Within hybrid DFT (HSE06), Co2 Si1 Zn1 (Fm-3m) is found to have a ⟨v_F⟩ of 4.461 10⁵ m/s.
Ga4 Ir2 Sc3 (C2/m) was studied in SOGGA (remark: doubtful: it includes the strain energy of another functional's geometry), where its formation energy from the elements equals -0.80 eV per atom.
Within HSE06+D3, a two-dimensional crystal of Ga3 In1 S1 Se3 (Pm) (2 layers) is found to have a calculated minimum vertical band gap of 2.448 eV and a directional harmonic mean hole mass ⟨1/m_h*⟩⁻¹ of 3.740 mₑ.
A neutral aluminum-site vacancy (VAl) in Al1 Nb1 O6 Sr2 (I4/m) (40-atom cell) was studied in DFT (r2SCAN) (remark: doubtful: the moment doesn't fit the electron count, so bands are partly filled on this k-mesh), where its total magnetization of the cell equals 2.635 μB and its maximum local spin moment equals 0.357 μB.